DFT results

| Formula | Symmetry | System | Method | Result |
|---|---|---|---|---|
| Ni2AgZn | Fm-3m, No. 225 | at 16 GPa | HISS | lowest zone-centre optic mode frequency (negative when imaginary) 202.3 cm-1 |
| hafnium monosulfide | I41md, No. 109 | - | DFT-PBEsol | lowest zone-centre optic mode frequency (negative when imaginary) 127.1 cm-1 |
| Sr6SSe3Te2 | C2/m, No. 12 | - | PET-OMAD-S (machine-learned potential) | lowest zone-centre optic mode frequency (negative when imaginary) 48.82 cm-1; direction-averaged lattice contribution to the thermal conductivity at 300 K 3.791 W m-1 K-1; directionally averaged lattice thermal conductivity at 300 K without isotope scattering 3.840 W m-1 K-1 |
| NaAgCdSnS4 | I-4, No. 82 | lattice fixed to that of NaAgZnSnS4 | DFT (r2SCAN) | lowest zone-centre optic mode frequency (negative when imaginary) 26.81 cm-1; mean clamped-ion dielectric constant 5.330; mean long-wavelength refractive index 2.309 |
| CsSnTeS2 | P1, No. 1 | - | DFT-PBEsol | lowest zone-centre optic mode frequency (negative when imaginary) 34.30 cm-1 |
| Ga2AlN2As | P3m1, No. 156 | - | MACE-MPA-0 (machine-learned potential) | lowest zone-centre optic mode frequency (negative when imaginary) 69.94 cm-1 |
| ordered Y2As0.5Sb0.5Bi | P2/m, No. 10 | - | DFT (r2SCAN) | lowest zone-centre optic mode frequency (negative when imaginary) 61.15 cm-1 |
| Hf2SnPtSe8 | P3m1, No. 156 | lattice fixed to that of Hf2SnPtS8 | r2SCAN+rVV10 | lowest zone-centre optic mode frequency (negative when imaginary) 23.45 cm-1 |
| TaV2C | Cmcm, No. 63 | - | DFT-PBEsol | lowest zone-centre optic mode frequency (negative when imaginary) 133.7 cm-1 |
| Ag2HfI6 | R-3, No. 148 | lattice fixed to that of Na2HfI6 | rVV10 | lowest zone-centre optic mode frequency (negative when imaginary) 13.20 cm-1 |
| Ti3ReCo2 | P4/mmm | - | DFT-PBEsol | lowest zone-centre optic mode frequency (negative when imaginary) 97.46 cm-1 |
| Ti3Se2S4 | C2/m | - | r2SCAN+D3(BJ) | lowest zone-centre optic mode frequency (negative when imaginary) 99.56 cm-1 |
| ordered MgAsS2Br0.5Cl0.5 | Cm, No. 8 | - | MACE-MPA-0 (machine-learned potential) | lowest zone-centre optic mode frequency (negative when imaginary) 44.61 cm-1 |
| PbSnS2 | R-3m, No. 166 | - | DFT (r2SCAN) | lowest zone-centre optic mode frequency (negative when imaginary) -59.56 cm-1 |
| Mo4InGeC2 | P-6m2, No. 187 | - | PET-MAD-S 1.6 (machine-learned potential) | lowest zone-centre optic mode frequency (negative when imaginary) 68.01 cm-1 |
| TaW3 | Immm | +1% biaxial strain in the (001) plane | hybrid DFT (HSE06) | lowest zone-centre optic mode frequency (negative when imaginary) 157.9 cm-1 |